We ran r2SCAN+rVV10 on Pb-alloyed SrTiO3 perovskite with 6 Pb on the Sr sublattice per 8 formula units (space group P4mm, single quasi-random configuration, relaxed stress-free cell) (remark: not checked against measurements) and found that its effective coordination number (ECoN) of Sr is 11.0, its maximum strontium offset with respect to its site in the ideal structure is 0.24 angstrom, its avg. bond distance for Ti is 1.925 angstrom, its smallest nearest-neighbor distance around Ti is 1.788 angstrom, its effective coordination number (ECoN) of Ti is 5.1 and its maximum titanium offset with respect to its site in the ideal structure is 0.27 angstrom.
We ran r2SCAN+rVV10 on polar orthorhombic Hf0.5Zr0.5O2 (space group 29) with cation-site Sr at 6.25% and compensating O vacancies on 3.12% of the O sublattice (polar-phase (001) in-plane lattice, ε_∥ = -2%, this phase in its lowest-energy epitaxial orientation, single quasirandom Hf15Zr15Sr2O62 supercell) and found that its Sr effective coordination number is 6.1, its mean bond length of strontium atoms is 2.453 angstrom, its Hf effective coordination number is 6.6, its mean bond length of hafnium atoms is 2.123 angstrom, its Zr effective coordination number is 6.4 and its mean bond length of zirconium atoms is 2.135 angstrom.
We ran r2SCAN+rVV10 on P21/c-phase Hf0.5Zr0.5O2 doped with strontium (3.12% of cations), with oxygen vacancies on 1.56% of oxygen sites for charge compensation and on another 3.12% without compensation (zero pressure, one Zr16Hf15SrO61 SQS) and found that its Sr effective coordination number is 5.1, its mean bond length of strontium atoms is 2.450 angstrom, its Hf effective coordination number is 6.5, its mean bond length of hafnium atoms is 2.121 angstrom, its Zr effective coordination number is 6.4 and its mean bond length of zirconium atoms is 2.138 angstrom.